S substituting on the W site at the (211) twin interface in C11b-type WSi2, A = 0.85 nm² per solute by DFT (PBEsol) (remark: not checked against measurements) → Rice-Wang change in the work of separation per solute atom (negative if embrittling) (solute left where the cleavage finds it) -2.62 eV
antimony substituted for silicon at the (011) twin boundary in C54-structured TiSi2, Γ = 1/1.13 atoms/nm², orthorhombic axes labelled so that a < b < c by RPBE (remark: not checked against measurements) → Rice-Wang change in the work of separation per solute atom (negative if embrittling) (solute at its most stable site on either fracture surface) -1.76 eV
C at the fcc Cu Σ17(410)[001] symmetric tilt grain boundary, A = 0.79 nm² per solute by DFT (PBEsol) (remark: only its sign in r2SCAN was checked against measurements) → Rice-Wang change in the work of separation per solute atom (negative if embrittling) (solute at its most stable site on either fracture surface) -0.05 eV
Co at the Cu/TiN coincidence phase boundary with (111) planes facing each other and N-terminated TiN, Γ = 1/0.66 atoms/nm², 4:3 interface supercell, twisted by 30°, TiN lattice strained -2.4% and -2.4% by RPBE (remark: the same calculation in r2SCAN missed its lab check; an idealized interface, with no sites tried inside the TiN) → Rice-Wang change in the work of separation per solute atom (negative if embrittling) (solute on the TiN fracture surface) -0.56 eV
Mg at the Σ13 (510)[001] symmetric tilt grain boundary in bcc Mo, one solute atom per 0.76 nm² by DFT (PBEsol) (remark: only its sign in r2SCAN was checked against measurements) → Rice-Wang change in the work of separation per solute atom (negative if embrittling) (solute at its most stable site on either fracture surface) -1.54 eV
interstitial O at the (101)[010] symmetric tilt grain boundary in θ-CuAl2, one solute atom per 0.92 nm² by DFT (r2SCAN) (remark: not checked against measurements; a lower structure of the clean boundary exists) → Rice-Wang change in the work of separation per solute atom (negative if embrittling) (solute left where the cleavage finds it) 0.46 eV, change in the work of separation per area (solute left where the cleavage finds it) 0.08 J/m², free-surface segregation energy from an interstitial site in bulk CuAl2 (negative if bound) (solute left where the cleavage finds it) -0.09 eV
S substituting for Ni at the Σ9 (221)[1-10] symmetric tilt grain boundary in CsCl-type NiAl, one solute atom per 0.74 nm² by DFT (PBEsol) (remark: not checked against measurements; the cut leaves faces that lie above the crystal's plain ones) → Rice-Wang change in the work of separation per solute atom (negative if embrittling) (solute left where the cleavage finds it) -3.13 eV
Nb at the coincidence interface of Mo(001) with TiN(001), one solute atom per 0.79 nm², matched at 8:9 surface cells, rotated by 45°, TiN strained by -0.7% and -0.7% by DFT (r2SCAN) (remark: this method missed its lab check; an idealized interface, with no sites tried inside the TiN; may not be fully relaxed) → Rice-Wang change in the work of separation per solute atom (negative if embrittling) (solute on the Mo fracture surface) 0.33 eV, change in the work of separation per area (solute on the Mo fracture surface) 0.07 J/m²
Ni solute at the Σ9(221)[1-10] STGB in fcc Ag, A = 0.76 nm² per solute by DFT (PBEsol) (remark: only its sign in r2SCAN was checked against measurements) → Rice-Wang change in the work of separation per solute atom (negative if embrittling) (solute left where the cleavage finds it) 0.45 eV
interstitial C at the coincidence interface of Al3Sc(111) with two sheets of graphene, solute coverage of one atom per 0.87 nm², surface unit cells matched 3:16, relative rotation 30°, 1.8% and 1.8% strain on graphene by r²SCAN+rVV10 (remark: the same calculation in r2SCAN missed its lab check; an idealized interface, with no sites tried inside the graphene; may not be fully relaxed) → Rice-Wang change in the work of separation per solute atom (negative if embrittling) (solute on the graphene fracture surface) 6.07 eV, change in the work of separation per area (solute on the graphene fracture surface) 1.12 J/m²
Ti-for-Al substitution at the Σ5 (310)[001] symmetric tilt grain boundary in RuAl of CsCl type, A = 0.84 nm² per solute by DFT (r2SCAN) (remark: not checked against measurements) → Rice-Wang change in the work of separation per solute atom (negative if embrittling) (solute at its most stable site on either fracture surface) -0.04 eV, change in the work of separation per area (solute at its most stable site on either fracture surface) -0.01 J/m², free-surface segregation energy from a substitutional site in bulk RuAl (negative if bound) (solute at its most stable site on either fracture surface) 0.08 eV
Ta at the (11-23)[1-100] symmetric tilt grain boundary of hcp Ru, A = 0.83 nm² per solute by RPBE (remark: only its sign in r2SCAN was checked against measurements) → Rice-Wang change in the work of separation per solute atom (negative if embrittling) (solute left where the cleavage finds it) 0.62 eV
O at the Cu(111)/h-BN interface (coherent, 2 BN layers), Γ = 1/0.66 atoms/nm², 1:1 interface supercell, twisted by 0°, BN lattice strained 0.7% and 0.7% by rev-vdW-DF2 (remark: the same calculation in r2SCAN missed its lab check; an idealized interface, with no sites tried inside the BN) → Rice-Wang change in the work of separation per solute atom (negative if embrittling) (solute on the Cu fracture surface) 0.12 eV
interstitial O in the coincidence interface between N-terminated WC-type TaN(0001) and Si-terminated CoSi2(111), Γ = 1/0.86 atoms/nm², 7:12 interface supercell, twisted by 10.9°, TaN lattice strained -2.2% and -2.2% by RPBE (remark: the same calculation in r2SCAN missed its lab check; an idealized interface, with no sites tried inside the TaN; a lower structure may exist; the clean interface may be only metastable; the fracture surfaces are metastable; a lower, rearranged form isn't counted; the conductor would break within itself first) → Rice-Wang change in the work of separation per solute atom (negative if embrittling) (solute on the CoSi2 fracture surface) -0.39 eV
interstitial C at the coincidence interface of B20 CoSi(001) with Ta-terminated WC-type TaN(0001), Γ = 1/1.54 atoms/nm², 8:21 interface supercell, twisted by 0°, TaN lattice strained -0.5% and -1.5% by DFT (PBEsol) (remark: the same calculation in r2SCAN missed its lab check; an idealized interface, with no sites tried inside the TaN; the interface was relaxed in a higher electronic state; a lower, rearranged form isn't counted; the conductor would break within itself first) → Rice-Wang change in the work of separation per solute atom (negative if embrittling) (solute on the TaN fracture surface) -0.33 eV
interfacial oxygen interstitial in coincidence-matched tetragonal MoSi2(110)/3C-SiC(111) with the SiC slab terminated by Si, Γ = 1/0.71 atoms/nm², 4:9 interface supercell, twisted by 0.1°, SiC lattice strained -2% and -2.3% by DFT (PBEsol) (remark: the same calculation in r2SCAN missed its lab check; an idealized interface, with no sites tried inside the SiC) → Rice-Wang change in the work of separation per solute atom (negative if embrittling) (solute on the MoSi2 fracture surface) -0.38 eV
S substituting for Si at the tetragonal WSi2(110)/Ti-terminated TiN(111) coincidence interface, Γ = 1/0.71 atoms/nm², 4:9 interface supercell, twisted by 0.2°, TiN lattice strained 1.2% and 0.4% by DFT (r2SCAN) (remark: this method missed its lab check; an idealized interface, with no sites tried inside the TiN; the conductor would break within itself first) → Rice-Wang change in the work of separation per solute atom (negative if embrittling) (solute on the TiN fracture surface) -3.04 eV, change in the work of separation per area (solute on the TiN fracture surface) -0.69 J/m²
Cl segregant at the O-terminated Rh(111)/SiO2(0001) coincidence interface (SiO2 as α-quartz), Γ = 1/0.81 atoms/nm², 13:4 interface supercell, twisted by 13.9°, SiO2 lattice strained -1.5% and -1.5% by RPBE (remark: the same calculation in r2SCAN missed its lab check; an idealized interface, with no sites tried inside the SiO2; a lower, rearranged form isn't counted; the fracture surfaces are metastable; the bare oxygen-rich face may have a lower form) → Rice-Wang change in the work of separation per solute atom (negative if embrittling) (solute on the Rh fracture surface) -3.17 eV
Mn at the Σ5 symmetric tilt grain boundary on the (210) plane with [001] tilt axis in fcc Rh, A = 0.81 nm² per solute by RPBE (remark: only its sign in r2SCAN was checked against measurements) → Rice-Wang change in the work of separation per solute atom (negative if embrittling) (solute at its most stable site on either fracture surface) -0.29 eV
interstitial O at the coincidence interface of NiAl(110) with Ta-terminated WC-type TaN(0001), Γ = 1/1.51 atoms/nm², 13:20 interface supercell, twisted by 16.1°, TaN lattice strained 1.5% and -0.6% by DFT (r2SCAN) (remark: this method missed its lab check; an idealized interface, with no sites tried inside the TaN; the host has moments that may be an artifact; the conductor would break within itself first) → Rice-Wang change in the work of separation per solute atom (negative if embrittling) (solute on the NiAl fracture surface) -0.14 eV, change in the work of separation per area (solute on the NiAl fracture surface) -0.01 J/m²
F at the coincidence-site interface joining W(001) to TiN(001), Γ = 1/0.80 atoms/nm², 8:9 interface supercell, twisted by 45°, TiN lattice strained -0.2% and -0.2% by RPBE (remark: the same calculation in r2SCAN missed its lab check; an idealized interface, with no sites tried inside the TiN) → Rice-Wang change in the work of separation per solute atom (negative if embrittling) (solute on the W fracture surface) -2.32 eV
oxygen interstitial at the coincident-site interface joining RuAl(110) to the Ti-terminated TiN(111) face, Γ = 1/1.64 atoms/nm², 13:21 interface supercell, twisted by 11.3°, TiN lattice strained 1.7% and -1.2% by DFT (r2SCAN) (remark: this method missed its lab check; an idealized interface, with no sites tried inside the TiN; the conductor would break within itself first) → Rice-Wang change in the work of separation per solute atom (negative if embrittling) (solute on the RuAl fracture surface) 0.09 eV, change in the work of separation per area (solute on the RuAl fracture surface) 0.01 J/m²
F in an interstitial site at the (101) twin boundary of MnP-structured NiSi, A = 1.01 nm² per solute by RPBE (remark: not checked against measurements; the fracture surfaces are metastable) → Rice-Wang change in the work of separation per solute atom (negative if embrittling) (solute at its most stable site on either fracture surface) -2.78 eV
interfacial S at coincident Cu(111)/Ti(0001), one impurity atom per 0.66 nm², near-coincidence match of 4:3 surface cells, in-plane rotation 30°, misfit accommodated by straining the titanium -0.6% and -0.6% by RPBE (remark: the same calculation in r2SCAN missed its lab check; an idealized interface, with no sites tried inside the Ti; the conductor would break within itself first) → Rice-Wang change in the work of separation per solute atom (negative if embrittling) (solute on the Ti fracture surface) -2.86 eV